crystal; symmetry; functional; remark; energy difference ΔE with respect to the I222 phase [meV per atom]
ordered In₀.₅Ga₀.₅Te; I4/mcm, tetragonal; LDA; doubtful: it includes the strain energy of another functional's geometry; -45.88